Simulation summary

We ran r2SCAN+rVV10 on F$_{10}$MgTe$_2$ (space group Ibam) and found that its electrons per atom (filled shells, Te 5s) is 1.6, its band centre from the valence band top (filled shells, Te 5s) is -7.15 eV, its electrons per atom (filled shells, Te 5p) is 1.5, its band centre from the valence band top (filled shells, Te 5p) is -4.34 eV, its electrons per atom (filled shells, F 2p) is 5.6 and its band centre from the valence band top (filled shells, F 2p) is -2.80 eV.
When Bi$_5$Ga$_2$Sr$_4$ (space group P2/m) is calculated with r2SCAN+rVV10, the electrons per atom (filled shells, Ga 4s) is 1.3, the band centre from the Fermi level (filled shells, Ga 4s) is -6.51 eV, the electrons per atom (filled shells, Ga 4p) is 2.4, the electrons per atom (filled shells, Bi 6s) is 1.8, the band centre from the Fermi level (filled shells, Bi 6s) is -10.83 eV and the electrons per atom (filled shells, Bi 6p) is 3.9.
When La3Ga5HfO14 (space group P321) is calculated with r²SCAN, the electrons per atom (filled shells, Ga 4p) is 0.8, the band centre from the valence band top (filled shells, Ga 4p) is -2.87 eV, the electrons per atom (filled shells, Hf 5d) is 1.7, the band centre from the valence band top (filled shells, Hf 5d) is -2.66 eV, the electrons per atom (filled shells, O 2p) is 4.9 and the band centre from the valence band top (filled shells, O 2p) is -1.66 eV.
We ran r²SCAN on BaCu2Si (space group Cmcm) and found that its electrons per atom (filled shells, Ba 5p) is 6.0, its band centre from the Fermi level (filled shells, Ba 5p) is -14.11 eV, its electrons per atom (filled shells, Cu 3d) is 9.7, its band centre from the Fermi level (filled shells, Cu 3d) is -3.39 eV, its electrons per atom (filled shells, Si 3p) is 3.8 and its band centre from the Fermi level (filled shells, Si 3p) is -3.12 eV.